DFT results

monoclinic ZrO2 (P2_1/c), substitutional Cd impurity at the Zr site, total magnetization (μB): 0 for q = 0, 1 for q = -1; HSE06 (remark: a lower electronic state was found; one charge is never the lowest (negative U); one vibration describes it poorly; such values missed their lab check); Huang Rhys factor (charge 0, from the geometry of charge -1) 29; effective phonon energy (charge 0, along the 0/-1 configuration coordinate) 87 meV; effective phonon energy (charge -1, along the 0/-1 configuration coordinate) 29 meV
B1 MgO, substitutional B impurity at the Mg site, total magnetization (μB): 1 for q = 0, 0 for q = -1; HSE06 (remark: one vibration describes it poorly; from an extrapolated curve; such values missed their lab check); Huang Rhys factor (charge -1, from the geometry of charge 0) 30
wurtzite ZnO (P6_3mc), substitutional In impurity at the Zn site neighboring an O vacancy, overall spin moment 0 μB when the defect charge is +3, 1 μB when it is +2, metastable arrangement when it is +3; HSE06 (remark: one charge is never the lowest (negative U); the pair isn't bound at some charges; one vibration describes it poorly; such values missed their lab check); Huang Rhys factor (charge +3, from the geometry of charge +2) 83; effective phonon energy (charge +3, along the +3/+2 configuration coordinate) 10 meV; Huang Rhys factor (charge +2, from the geometry of charge +3) 79; effective phonon energy (charge +2, along the +3/+2 configuration coordinate) 15 meV; emission width at 0 K (electron capture at charge +3) 0.35 eV
bixbyite In2O3 (Ia-3), substitutional As impurity at the O site, overall spin moment 0 μB when the defect charge is +5, 1 μB when it is +4, metastable arrangement when it is +5; DD-r2SCAN (remark: it has rearranged away from the named sites; one charge is never the lowest (negative U); an unsure charge correction; one vibration describes it poorly; from an extrapolated curve; such values missed their lab check); Huang Rhys factor (charge +4, from the geometry of charge +5) 83
β-Ga2O3 (C2/m), substitutional N impurity at the O site neighboring an O vacancy, 3-fold Ga-coordinated O site (mean distance 1.91 Å) and 4-fold Ga-coordinated O site (mean distance 2.01 Å), total magnetic moment 0 μB for q = +1 and 1 μB for q = 0, metastable configuration for q = +1; HSE06 (remark: one charge is never the lowest (negative U); one vibration describes it poorly; such values missed their lab check); Huang Rhys factor (charge +1, from the geometry of charge 0) 94; effective phonon energy (charge +1, along the +1/0 configuration coordinate) 17 meV; effective phonon energy (charge 0, along the +1/0 configuration coordinate) 23 meV
β-Si3N4 (P63/m), Ge on Si's site next to interstitial H, net spin 0 μB at charge +1 and 1 μB at charge 0; HISS (remark: it has rearranged away from the named sites; one charge is never the lowest (negative U); one vibration describes it poorly; such values missed their lab check); Huang Rhys factor (charge +1, from the geometry of charge 0) 73; effective phonon energy (charge +1, along the +1/0 configuration coordinate) 46 meV; effective phonon energy (charge 0, along the +1/0 configuration coordinate) 40 meV; emission width at 0 K (hole capture at charge 0) 0.44 eV
alpha-Al2O3, substitutional Zn impurity at the Al site neighboring the H interstitial, overall spin moment 0 μB when the defect charge is 0, 1 μB when it is -1, metastable arrangement when it is 0; r2SCAN (remark: one charge is never the lowest (negative U); one vibration describes it poorly; such values missed their lab check); Huang Rhys factor (charge 0, from the geometry of charge -1) 22; effective phonon energy (charge 0, along the 0/-1 configuration coordinate) 179 meV; effective phonon energy (charge -1, along the 0/-1 configuration coordinate) 54 meV
alpha-quartz SiO2, substitutional Zr impurity at the Si site neighboring a substitutional Zr impurity at the Si site, overall spin moment 0 μB when the defect charge is 0, 1 μB when it is -1, metastable arrangement when it is -1; r2SCAN (remark: the same atoms are lower as another defect; the pair isn't bound at some charges; one vibration describes it poorly; such values missed their lab check); Huang Rhys factor (charge 0, from the geometry of charge -1) 65; effective phonon energy (charge 0, along the 0/-1 configuration coordinate) 16 meV; effective phonon energy (charge -1, along the 0/-1 configuration coordinate) 17 meV; emission width at 0 K (hole capture at charge -1) 0.54 eV
cubic Y2O3, O interstitial, overall spin moment 0 μB when the defect charge is 0, 1 μB when it is -1, metastable arrangement when it is 0; r2SCAN (remark: one charge is never the lowest (negative U); one vibration describes it poorly; from an extrapolated curve; such values missed their lab check); Huang Rhys factor (charge 0, from the geometry of charge -1) 43; Huang Rhys factor (charge -1, from the geometry of charge 0) 120
monoclinic HfO2, substitutional N impurity at the O site neighboring an O vacancy, 3-fold Hf-coordinated O site (mean distance 2.08 Å) and 3-fold Hf-coordinated O site (mean distance 2.08 Å), total magnetic moment 0 μB for q = +3 and 1 μB for q = +2, metastable configuration for q = +3; DD-r2SCAN (remark: a lower electronic state was found; one charge is never the lowest (negative U); one vibration describes it poorly; such values missed their lab check); Huang Rhys factor (charge +3, from the geometry of charge +2) 35; effective phonon energy (charge +3, along the +3/+2 configuration coordinate) 60 meV; Huang Rhys factor (charge +2, from the geometry of charge +3) 100; effective phonon energy (charge +2, along the +3/+2 configuration coordinate) 37 meV